Calculated properties

| Crystal | Symmetry | System | measured | Functional | Remark | Result |
|---|---|---|---|---|---|---|
| Mn3Co4Ge | I4/mmm | - | - | r2SCAN+DMFT at 600 K with a fixed double counting | - | resistivity's change with a tenth of the assumed scattering rate 6 %; paramagnet's power factor at 600 K by DMFT 0.6 μW/(cm K²); paramagnet's electronic thermal conductivity at 600 K by DMFT 9.2 W/(m K) |
| Zn3Co2Tb3 | Cmcm, orthorhombic | - | - | r2SCAN | 4f levels left out | calculated band gap 0.00 eV |
| CdCu2SiSeS3 | Cm, monoclinic | - | - | AMSET without the carriers' screening of phonons (r2SCAN's bands fitted to HSE06's, with spin-orbit coupling) | - | share of polar phonons in the pure crystal's scattering of electrons at 600 K 94 %; ratio of the best axis's peak power factor with electrons at 600 K by AMSET to the worst axis's at that doping 1.3; peak power factor with electrons at 600 K by AMSET along the best axis 5.7 μW/(cm K²); conductivity with 10¹⁹ electrons per cm³ at 600 K by AMSET 115 S/cm; mobility with 10¹⁹ electrons per cm³ at 600 K by AMSET 72 cm²/(V s) |
| Rh | Pm-3m, cubic | - | - | r2SCAN | - | formation energy 0.80 eV per atom |
| Ho2Sn2O7 | Fd-3m | element: Ho | - | r2SCAN, harmonic | - | lowest optical phonon at Γ (negative if imaginary) by r2SCAN 60 cm⁻¹; highest phonon at Γ without the LO shift by r2SCAN 754 cm⁻¹; lowest phonon among the waves that double the cell (negative if imaginary) by r2SCAN 61 cm⁻¹; most imaginary phonon (negative, or 0 if there is none) by r2SCAN 0 cm⁻¹; top of the phonon spectrum by r2SCAN 774 cm⁻¹; mean phonon frequency by r2SCAN 344 cm⁻¹ |
| UNiSr2O6 | P21/c, monoclinic | (1 0 0) surface | - | r2SCAN+U | - | surface energy 1.06 J/m² |
| PtTm3 | Pnma, orthorhombic | spin polarisation off | - | r2SCAN | - | shear modulus 19.2 GPa; Young's modulus 52.1 GPa |
| NbRhO4 | C2/m, monoclinic | - | - | HSE06 | - | calculated band gap 2.55 eV |
| VCu2KSe4 | Ama2, orthorhombic | - | - | r2SCAN+rVV10 | - | calculated least direct gap 1.07 eV |
| HgCu2GeTe2Se2 | C2, monoclinic | - | - | HSE06 | - | calculated least direct gap 0.44 eV; density 6.48 g/cm³; energy above competing phases 14 meV/atom |
| HfTe | P4/nmm | - | - | r2SCAN+rVV10 | - | shear modulus 38 GPa; Young's modulus 92 GPa |
| BaCrF5 | P212121 | - | - | r2SCAN | - | lowest optical vibration at Γ 39 cm⁻¹ |
| V2P | Pnma, orthorhombic | (1 1 2) surface | - | r2SCAN | - | surface energy 1.99 J/m² |
| Zr4ScN5 | I4/m, tetragonal | pair: Sc Zr | - | PET-MAD, in a cluster expansion on structures that the potential relaxed and DFT didn't | - | disordering temperature by a learned potential's cluster expansion 130 K; temperature of full disorder by a learned potential's cluster expansion 130 K; share of antisites at 1000 K by a learned potential's cluster expansion 80 %; ordering energy by a learned potential's cluster expansion 5 meV per atom |
| cubic diamond (C) | - | - | formation enthalpy = 1.895 kJ/mol (diamond, 298 K, relative to graphite) | HSE06 | - | formation energy 0.06 eV per atom |
| CrGaO3 | C2/c, monoclinic | (1 0 0) surface | - | r2SCAN+U | - | surface energy 1.27 J/m² |
| HfK2Si3O9 | P63/m, hexagonal | - | - | HSE06 | - | static dielectric constant 9.2 |
| AlZnON | Pmc21, orthorhombic | - | - | full matrix elements in PBEsol, on HSE06's bands | - | electron mobility from full matrix elements 260 cm²/(V s) |
| ReNaF6 | P42/mcm, tetragonal | - | - | r2SCAN with the gap of HSE06, with independent particles | - | film's extinction coefficient k at 193 nm 0.39; film's refractive index n at 193 nm 2.02 |
| InSbO4 | P21/c, monoclinic | - | - | r2SCAN | - | electronic permittivity by r2SCAN 4.16 |
| Zn2Ti3O8 | P4332 | - | - | r2SCAN+U | - | bulk modulus 140 GPa |
| BiYTe | P4/nmm, tetragonal | (1 1 0) surface | - | r2SCAN+rVV10 | - | work function 4.04 eV |
| TaAu3 | I4/mmm | - | - | r2SCAN | - | density 18.58 g/cm³; energy above competing phases 102 meV/atom; cohesive energy 4.53 eV/atom; states at Fermi level 0.35 per eV per atom |
| VSbO5 | C2/c, monoclinic | temperature: 300 | - | HSE06 | - | lattice thermal conductivity along c at 300 K by the Boltzmann equation in HSE06 4.69 W/(m K) |